Simulation summary

| crystal | method | result |
|---|---|---|
| HfNI on HfSSe | r2SCAN+rVV10 with HSE06 band edges | electron barrier from the lower sheet into the upper 0.912 eV |
| MgIr2 on AlN(0001) | r²SCAN | interface energy 1.71 J/m² |